Simulation summary

Si₂Zr (space group Cmcm), exchange of a host Zr atom with a neighboring Zr vacancy, hop length 3.69 Å, hop vector (-1, 0, 0) in units of the lattice vectors a, b, c by GGA-PBEsol (remark: not checked against measurements) -> activation barrier for the jump 5.35 eV